DFT results

SnSi5 [I-4m2] was studied in GGA-PBEsol, where its shear modulus (Hill average) equals 51.23 GPa, its Young's modulus (Hill average) equals 127.2 GPa, its elastic constant C11 equals 158.3 GPa, its elastic constant C12 equals 31.67 GPa and its elastic constant C13 equals 55.67 GPa.
LaPt2Al3 [P6/mmm] was studied in PET-OMAD-S (machine-learned potential), where its shear modulus (Hill average) equals 54.09 GPa, its Young's modulus (Hill average) equals 140.5 GPa, its elastic constant C11 equals 169.8 GPa, its elastic constant C12 equals 65.45 GPa, its elastic constant C13 equals 89.85 GPa and its elastic constant C33 equals 244.4 GPa.
orthorhombic Lu2NiSi2Zn [Pmm2] was studied in PET-OMat-S (machine-learned potential), where its shear modulus (Hill average) equals 48.57 GPa, its Young's modulus (Hill average) equals 123.0 GPa, its Poisson's ratio (Hill average) equals 0.266, its longitudinal speed of sound in a polycrystal equals 4.314 km/s, its transverse speed of sound in a polycrystal equals 2.434 km/s and its elastic Debye temperature equals 308.2 K.
Ga2Al4PNAs4 [Cm] was studied in GGA-PBEsol, where its shear modulus (Hill average) equals 45.75 GPa, its Young's modulus (Hill average) equals 115.9 GPa, its highest zone-centre vibration of the computed cell equals 606.9 cm⁻¹, its energy of mixing from GaAl2NAs2 and GaAl2PAs2 in the Imm2 structure equals 19.83 meV/atom, its Poisson's ratio (Hill average) equals 0.267 and its longitudinal speed of sound in a polycrystal equals 5.908 km/s.
monoclinic Bi6Ca2In3Sr [C2/m] was studied in PET-MAD-S 1.6 (machine-learned potential), where its shear modulus (Hill average) equals 10.47 GPa, its Young's modulus (Hill average) equals 28.54 GPa, its highest zone-centre vibration of the computed cell equals 150.7 cm⁻¹, its energy of mixing from SrInBi2 and CaInBi2 in the P4/mmm structure equals -0.038 meV/atom, its Poisson's ratio (Hill average) equals 0.363 and its longitudinal speed of sound in a polycrystal equals 2.456 km/s.
cubic FeHfInIr [F-43m] was studied in HSE, where its shear modulus (Hill average) equals 121.7 GPa, its Young's modulus (Hill average) equals 303.1 GPa, its elastic constant C11 equals 323.1 GPa, its elastic constant C12 equals 136.3 GPa, its elastic constant C44 equals 145.2 GPa and its Poisson's ratio (Hill average) equals 0.245.
Within GGA-PBEsol, rhombohedral AgCdCl6NaPb [R3] is found to have a shear modulus (Hill average) of 8.42 GPa, a Young's modulus (Hill average) of 23.36 GPa, an elastic constant C11 of 47.72 GPa, an elastic constant C12 of 31.60 GPa, an elastic constant C13 of 28.10 GPa and an elastic constant C33 of 41.13 GPa.
Within GGA-PBEsol, rhombohedral BrCa2P [R-3m] (on the lattice of Ca2PI) is found to have a shear modulus (Hill average) of 15.35 GPa, a Young's modulus (Hill average) of 38.42 GPa, an elastic constant C11 of 62.20 GPa, an elastic constant C12 of 16.21 GPa and an elastic constant C13 of 8.64 GPa.
Within PET-MAD-S 1.6 (machine-learned potential), rhombohedral Al2B2GaP5 [R3m] is found to have a shear modulus (Hill average) of 68.63 GPa, a Young's modulus (Hill average) of 168.6 GPa, an elastic constant C11 of 193.4 GPa, an elastic constant C12 of 52.67 GPa, an elastic constant C13 of 48.59 GPa and an elastic constant C33 of 250.8 GPa.
Within MACE-MPA-0 (machine-learned potential), AuGaS2 [P42/m] is found to have a shear modulus (Hill average) of 6.69 GPa, a Young's modulus (Hill average) of 15.88 GPa, an elastic constant C11 of 18.42 GPa, an elastic constant C12 of -3.44 GPa, an elastic constant C13 of 3.22 GPa and an elastic constant C33 of 45.35 GPa.
Within PET-OMat-S (machine-learned potential), rhombohedral AsGa4InP4 [R3m] is found to have a shear modulus (Hill average) of 40.45 GPa, a Young's modulus (Hill average) of 101.0 GPa, an elastic constant C11 of 125.5 GPa, an elastic constant C12 of 38.75 GPa, an elastic constant C13 of 33.01 GPa and an elastic constant C33 of 142.2 GPa.
monoclinic Al3GaTa6Zn2 [C2] was studied in SevenNet-0 (machine-learned potential), where its shear modulus (Hill average) equals 25.09 GPa, its Young's modulus (Hill average) equals 71.24 GPa, its highest zone-centre vibration of the computed cell equals 324.3 cm⁻¹, its Poisson's ratio (Hill average) equals 0.420, its longitudinal speed of sound in a polycrystal equals 3.978 km/s and its transverse speed of sound in a polycrystal equals 1.480 km/s.
Within PET-OMAD-S (machine-learned potential), tetragonal Ga2S2Se [I41md] is found to have a shear modulus (Hill average) of 19.52 GPa, a Young's modulus (Hill average) of 47.11 GPa, an elastic constant C11 of 63.27 GPa, an elastic constant C12 of 9.74 GPa, an elastic constant C13 of 11.87 GPa and an elastic constant C33 of 48.90 GPa.
orthorhombic AgBaSSeTeY [Cmc21] was studied in PET-OMAD-S (machine-learned potential), where its shear modulus (Hill average) equals 27.15 GPa, its Young's modulus (Hill average) equals 68.21 GPa, its highest zone-centre vibration of the computed cell equals 249.1 cm⁻¹, its energy of mixing from BaYAgSSe2 and BaYAgSTe2 in the Cmcm structure equals 5.752 meV/atom, its Poisson's ratio (Hill average) equals 0.256 and its longitudinal speed of sound in a polycrystal equals 3.722 km/s.
tetragonal Al5Ni [P4/mmm] was studied in PET-OMat-S (machine-learned potential), where its shear modulus (Hill average) equals 24.84 GPa, its Young's modulus (Hill average) equals 68.31 GPa, its elastic constant C11 equals 138.8 GPa, its elastic constant C12 equals 80.81 GPa, its elastic constant C13 equals 62.76 GPa and its elastic constant C33 equals 131.2 GPa.
Within GGA-PBEsol, tetragonal AsIn4P2Sb [P-4m2] is found to have a shear modulus (Hill average) of 25.88 GPa, a Young's modulus (Hill average) of 67.34 GPa, an elastic constant C11 of 95.49 GPa, an elastic constant C12 of 29.60 GPa, an elastic constant C13 of 44.47 GPa and an elastic constant C33 of 79.42 GPa.
monoclinic Ag2Au2O4PbSn [C2] was studied in GGA-PBEsol, where its shear modulus (Hill average) equals 15.87 GPa, its Young's modulus (Hill average) equals 43.74 GPa, its highest zone-centre vibration of the computed cell equals 535.6 cm⁻¹, its energy of mixing from AgAuPbO2 and AgAuSnO2 in the C2/c structure equals -3.636 meV/atom, its Poisson's ratio (Hill average) equals 0.379 and its longitudinal speed of sound in a polycrystal equals 2.860 km/s.
Within PET-MAD-S 1.6 (machine-learned potential), tetragonal Al2CuYZn [I4mm] is found to have a shear modulus (Hill average) of 48.46 GPa, a Young's modulus (Hill average) of 122.3 GPa, an elastic constant C11 of 151.0 GPa, an elastic constant C12 of 32.32 GPa, an elastic constant C13 of 69.99 GPa and an elastic constant C33 of 124.9 GPa.
Within PET-MAD-S 1.6 (machine-learned potential), tetragonal In2La3Zn [P4/mmm] is found to have a shear modulus (Hill average) of 13.41 GPa, a Young's modulus (Hill average) of 36.31 GPa, an elastic constant C11 of 50.03 GPa, an elastic constant C12 of 30.81 GPa, an elastic constant C13 of 45.18 GPa and an elastic constant C33 of 59.85 GPa.
Within PET-OMat-S (machine-learned potential), V3Mo3Ni2 [R32] is found to have a shear modulus (Hill average) of 86.68 GPa, a Young's modulus (Hill average) of 229.4 GPa, a highest zone-centre vibration of the computed cell of 303.7 cm⁻¹, an energy of mixing from V3Ni and Mo3Ni in the Pm-3n structure of -21.78 meV/atom, a Poisson's ratio (Hill average) of 0.324 and a longitudinal speed of sound in a polycrystal of 6.252 km/s.
Within PET-OMat-S (machine-learned potential), tetragonal AgPtSc2 [P4/mmm] is found to have a shear modulus (Hill average) of 35.20 GPa, a Young's modulus (Hill average) of 94.27 GPa, an elastic constant C11 of 134.8 GPa, an elastic constant C12 of 83.52 GPa, an elastic constant C13 of 78.64 GPa and an elastic constant C33 of 128.0 GPa.
orthorhombic ordered Sc0.625In0.375N [Immm] was studied in PET-OMAD-S (machine-learned potential), where its shear modulus (Hill average) equals 122.5 GPa, its Young's modulus (Hill average) equals 301.9 GPa, its Poisson's ratio (Hill average) equals 0.232, its longitudinal speed of sound in a polycrystal equals 7.622 km/s, its transverse speed of sound in a polycrystal equals 4.503 km/s and its elastic Debye temperature equals 654.2 K.
monoclinic AgAuPt8 [P2/m] was studied in EAM (force field), where its shear modulus (Hill average) equals 50.49 GPa, its Young's modulus (Hill average) equals 140.9 GPa, its Poisson's ratio (Hill average) equals 0.395, its longitudinal speed of sound in a polycrystal equals 3.800 km/s, its transverse speed of sound in a polycrystal equals 1.581 km/s and its elastic Debye temperature equals 214.3 K.
rhombohedral FeLiO6Sn2 [R3] was studied in MACE-MPA-0 (machine-learned potential) (remark: not the ground state), where its shear modulus (Hill average) equals 63.94 GPa, its Young's modulus (Hill average) equals 164.8 GPa, its elastic constant C11 equals 234.8 GPa, its elastic constant C12 equals 100.5 GPa, its elastic constant C13 equals 73.94 GPa and its elastic constant C33 equals 211.1 GPa.